First-principles data

Within HSE06, V_O + N near the interface of a-SiO₂ on a-InGaZnO₄ (model 2) (distance from interface 1 into the amorphous InGaZnO₄: 0.5 Å) (remark: one site in one model; includes a wider rearrangement of the stack; a lower structure may be missing; not checked against measurements) is found to have a passivation reaction energy (negative if exothermic) exchanging atoms with N2 molecules (Fermi level at mid-gap of amorphous InGaZnO4) of 3.02 eV and a passivation reaction energy (negative if exothermic) from NH3, releasing 3/2 H2 (Fermi level at mid-gap of amorphous InGaZnO4) of 4.13 eV.
the gas-phase dissociative electron attachment e⁻ + Cu(C2H4) → Cu⁻ + C2H4 was studied in ωB97M-V//ωB97X-D3(BJ) (remark: not checked against measurements), where its thermochemical threshold energy at 0 K equals -0.87 eV.
CaPd2P2 in I4/mmm (r2SCAN structure) was studied in r2SCAN + SOC, where its mean Fermi velocity equals 6.91 ×10⁵ m/s.
A Ge-for-Hf substitution in tetragonal HfSiO₄ in I4₁/amd (ground-state configuration in each charge state) was studied in HSEsol (remark: not checked against measurements), where its relaxation volume (charge -2, Fermi level at the valence band top) equals 10.9 Å³, its relaxation volume (charge -2, Fermi level at the conduction band bottom) equals 3.7 Å³, its slope of the formation energy with tensile biaxial strain in the (001) plane (charge -2, Fermi level at the valence band top) equals -203 meV/% and its slope of the formation energy with tensile strain under uniaxial stress along [100] (charge -2, Fermi level at the valence band top) equals -96 meV/%.